With PBEsol, we obtain for the band of the antisymmetric C-H stretch of CH3 bonded to C (6 modes per cell) at the reacting site after the step O-HfCl3* + tBuOH → O-HfCl2(OtBu)* + HCl (earlier: HfCl4 binds at O-H and loses Cl as HCl) on SiO2(101) (α-cristobalite, 4.9 single silanols/nm²) (in-plane cell area of 1.6 nm²) (remark: not checked against measurements; the product may have lower forms; rough, from few k-points) an absolute IR intensity A per cell (E ∥ surface, both directions summed) of 71 km/mol.